First-principles data

| formula | space group | functional | result |
|---|---|---|---|
| ordered Mg₀.₇₅Zn₀.₂₅O | Pm3̄m | DFT (r2SCAN) | ε_s 12.3 |
| HgWO4 | C2/c | DFT (r2SCAN) | ω_max 957 cm⁻¹; frequency of the highest longitudinal optical (LO) mode at the Γ point 957 cm⁻¹; average phonon frequency 353 cm⁻¹; Θ_D from the first moment of the phonon DOS 677 K; largest phonon DOS gap 76 cm⁻¹; zero-point energy 65.6 meV atom⁻¹ |